According to transition-state theory on rev-vdW-DF2//r²SCAN+rVV10, bis(ethylcyclopentadienyl)ruthenium adsorbed on a full inhibitor layer of butanoic acid (bound by nPrCOOH + OH* → C4H7O2* + H2O; 3.4 per nm²) on a-SiO2 with a surface OH coverage of 4.1 per nm² (1.45 nm² surface unit cell, gas-phase pressure of 10 Pa) (remark: not checked against measurements; one patch of a glass that a learned potential made; the slab has a lower form; with estimated vibrations) has a log10 of the equilibrium site occupancy (fraction of sites) by the intact molecule at 250 °C, neglecting reactions of -7.4.
According to transition-state theory on optB88-vdW//r²SCAN+rVV10, pentakis(dimethylamido)tantalum adsorbed on W(110) (clean surface) (1.13 nm² surface unit cell, gas-phase pressure of 10 Pa) (remark: not checked against measurements; the adsorbed molecule has a nearly broken bond) has a log10 of the equilibrium site occupancy (fraction of sites) by the intact molecule at 250 °C, neglecting reactions of -0.1.
According to transition-state theory on rev-vdW-DF2//r²SCAN+rVV10, (cyclopentadienyl)tris(dimethylamido)hafnium adsorbed on a full inhibitor layer of hexanethiol (bound by HexSH → C6H13S* + ½ H2; 6.1 per nm²) on Cu(111) (clean surface) (1.48 nm² surface unit cell, gas-phase pressure of 10 Pa) (remark: not checked against measurements; with estimated vibrations) has a log10 of the equilibrium site occupancy (fraction of sites) by the intact molecule at 250 °C, neglecting reactions of -12.1.
According to transition-state theory on ωB97M-V//r²SCAN+rVV10, tricarbonyl(trimethylenemethane)ruthenium adsorbed on a full inhibitor layer of acetic acid (bound by AcOH + OH* → C2H3O2* + H2O; 5.4 per nm²) on a-Al2O3 with a surface OH coverage of 7.2 per nm² (1.11 nm² surface unit cell, gas-phase pressure of 10 Pa) (remark: not checked against measurements; one patch of a glass that a learned potential made; the reference layer relaxed to a lower form; the slab has a lower form; with estimated vibrations) has a log10 of the equilibrium site occupancy (fraction of sites) by the intact molecule at 250 °C, neglecting reactions of -8.7.
At the transition-state theory on r²SCAN+rVV10 level, tetraisopropoxohafnium adsorbed on bare Mo(110) (1.54 nm² cell, gas at 10 Pa) shows a log10 of the equilibrium site occupancy (fraction of sites) by the intact molecule at 250 °C, neglecting reactions of 0.0.
According to transition-state theory on optB88-vdW//r²SCAN+rVV10, benzaldehyde adsorbed on Ru(0001) (clean surface) (1.01 nm² surface unit cell, gas-phase pressure of 10 Pa) (remark: not checked against measurements) has a log10 of the equilibrium site occupancy (fraction of sites) by the intact molecule at 250 °C, neglecting reactions of 0.0.
According to transition-state theory on optB88-vdW//r²SCAN+rVV10, tricarbonyl(trimethylenemethane)ruthenium adsorbed on a full inhibitor layer of ethanethiol (bound by EtSH → C2H5S* + ½ H2; 5.0 per nm²) on clean (100)-oriented TiN surface (1.78 nm² surface unit cell, gas-phase pressure of 10 Pa) (remark: not checked against measurements; its electronic state is in doubt; with estimated vibrations) has a log10 of the equilibrium site occupancy (fraction of sites) by the intact molecule at 250 °C, neglecting reactions of -9.3.
At the transition-state theory on r²SCAN+rVV10 level, MoCl5 adsorbed on a full inhibitor layer of methanesulfonic acid (bound by MeSO3H + NH2* → CH3SO3* + NH3; 3.4 per nm²), less one molecule per cell, on amorphous Si3N4 film surface with NH2 and NH site densities of 4.3 and 4.3 nm⁻², respectively (1.16 nm² surface unit cell, gas-phase pressure of 10 Pa) (remark: not checked against measurements; one patch of a glass that a learned potential made; the slab has a lower form; with estimated vibrations) shows a log10 of the equilibrium site occupancy (fraction of sites) by the intact molecule at 400 °C, neglecting reactions of -6.6.
According to transition-state theory on optB88-vdW//r²SCAN+rVV10, MoCl5 adsorbed on a full inhibitor layer of bis(dimethylamino)dimethylsilane (bound by SiMe2(NMe2)2 → SiC6H17N2* + ½ H2; 1.2 per nm²), less one molecule per cell, on Pt(111) (clean surface) (1.67 nm² surface unit cell, gas-phase pressure of 10 Pa) (remark: not checked against measurements; its electronic state is in doubt; with estimated vibrations) has a log10 of the equilibrium site occupancy (fraction of sites) by the intact molecule at 400 °C, neglecting reactions of 0.0.
At the transition-state theory on r²SCAN+rVV10 level, (cyclopentadienyl)tris(dimethylamido)hafnium adsorbed on a full inhibitor layer of HCOOH (bound by HCOOH + OH* → CHO2* + H2O; 6.7 per nm²), less one molecule per cell, on a-HfO2 with a surface OH coverage of 6.7 per nm² (1.19 nm² surface unit cell, gas-phase pressure of 10 Pa) (remark: not checked against measurements; one patch of a glass that a learned potential made; with estimated vibrations) shows a log10 of the equilibrium site occupancy (fraction of sites) by the intact molecule at 250 °C, neglecting reactions of -6.0.
According to transition-state theory on optB88-vdW//r²SCAN+rVV10, methoxo(methyl)bis(methylcyclopentadienyl)hafnium adsorbed on a-TiO2 with a surface OH coverage of 4.1 per nm² (1.46 nm² surface unit cell, gas-phase pressure of 10 Pa) (remark: not checked against measurements; one patch of a glass that a learned potential made) has a log10 of the equilibrium site occupancy (fraction of sites) by the intact molecule at 250 °C, neglecting reactions of -3.0.
At the transition-state theory on optB88-vdW//r²SCAN+rVV10 level, tricarbonyl(trimethylenemethane)ruthenium adsorbed on hydroxylated ZrO2(-111) in the monoclinic phase, with 4.5 bridging OH/nm² (1.33 nm² surface unit cell, gas-phase pressure of 10 Pa) (remark: not checked against measurements) shows a log10 of the equilibrium site occupancy (fraction of sites) by the intact molecule at 250 °C, neglecting reactions of -6.6.